Computed values

Calculations on Mg2Pd2Pt4P [I4/mmm] with r2SCAN meta-GGA (remark: elastically unstable) yield an elastic stiffness C11 of 159 GPa, an elastic stiffness C12 of 234 GPa, an elastic stiffness C13 of 129 GPa, an elastic stiffness C33 of 224 GPa, an elastic stiffness C44 of -20.2 GPa and an elastic stiffness C66 of 40.4 GPa.
Calculations on Ta<sub>7</sub>Ru<sub>6</sub>B<sub>8</sub> [P6/m, #175] with r2SCAN meta-GGA yield a Ru-site V<sub>zz</sub> of 8.05 ×10²¹ V/m², a Ru quadrupolar asymmetry parameter η<sub>Q</sub> of 0.92, a Ru quadrupolar coupling constant C<sub>Q</sub> (absolute value) of 89.5 MHz and a frequency of the uppermost Ru NQR line of 24.0 MHz.
Calculations on Hf<sub>3</sub>Ag<sub>5</sub> [P4/mmm, #123] with r2SCAN meta-GGA yield a real permittivity ε′ at 633 nm of -6.6 and an imaginary dielectric function ε<sub>2</sub>(633 nm) of 26.
With r2SCAN+rVV10, we obtain for C<sub>16</sub>H<sub>20</sub>Cl<sub>2</sub>FeMnN<sub>6</sub>O<sub>2</sub> [P-1, #2] a rigidity modulus of 8.4 GPa, a modulus of elasticity of 21.5 GPa, a Poisson coefficient of 0.27, a mass per unit volume of 1.83 g cm⁻³, a modulus of hydrostatic compression of 15.2 GPa and a universal anisotropy index A^U of 0.87.
Calculations on Sc<sub>3</sub>MgNi<sub>4</sub> [R-3m, #166] with r2SCAN meta-GGA yield a reflectance dip wavelength of 480 nm and a dip reflectivity R<sub>dip</sub> of 36 %.
With r2SCAN+rVV10, we obtain for GeSbCl [P2/m, #10] an in-plane effective electron mass m*<sub>e</sub>,∥ of 0.21 m_0, an electron DOS mass m<sub>de</sub> of 0.37 m_0, a N<sub>C</sub> (300 K) of 5.7e+18 cm^-3, a ΔE to next CB of 1.38 eV, a m<sub>h</sub>* of 0.33 m_0 and an effective mass of holes within the layers of 0.23 m_0.
With r2SCAN meta-GGA, we obtain for La<sub>3</sub>Ni<sub>4</sub>Sb<sub>4</sub> [Immm, #71] a maximum ρλ over the transport axes of 87.4 ×10⁻¹⁶ Ω m².
Calculations on Ti<sub>6</sub>PtTe<sub>2</sub> [P-62m, #189] with r2SCAN meta-GGA (remark: metallic, and in good metals electrons carry most of the heat) yield an electronic thermal conductivity κ<sub>e</sub> at room temperature estimated using the Wiedemann-Franz law of 12 W m-1 K-1, a B/G of 2.26, a speed of longitudinal sound waves of 5.30 km/s, a shear wave velocity of 2.80 km/s, a Debye sound velocity v<sub>D</sub> of 3.13 km/s, a Debye temperature θ<sub>D</sub> of 355 K and a minimum lattice thermal conductivity κ<sub>min</sub> of 0.88 W m-1 K-1.
Calculations on Y<sub>4</sub>NiIr<sub>2</sub> [R-3m, #166] with r2SCAN meta-GGA yield a maximum ρλ over the transport axes of 17.3 ×10⁻¹⁶ Ω m².
With r2SCAN meta-GGA, we obtain for RhSi [P2<sub>1</sub>/c, #14] a per-atom electron population of the occupied Rh(4d) states of 8.4, a rhodium 4d band centre (filled states only, Fermi level at zero) of -3.77 eV, a per-atom electron population of the occupied Si(3p) states of 2.6 and a silicon 3p band centre (filled states only, Fermi level at zero) of -5.12 eV.
With r2SCAN meta-GGA, we obtain for Mg5Al9 [R-3m] an unscreened intraband plasma energy of 6.03 eV, a lowest principal unscreened plasma frequency of 5.77 eV, a ħω of the lowest plasmon of 13.86 eV, a −ε′/ε″ (633 nm) of 1.4, a solar absorptivity of the opaque material of 15 % and a visible light transmittance of a 10 nm film of 12 %.
Calculations on Ho<sub>5</sub>Ir<sub>2</sub> [C2/c, #15] with r2SCAN meta-GGA yield an atomic volume of 25.4 Å³ per atom.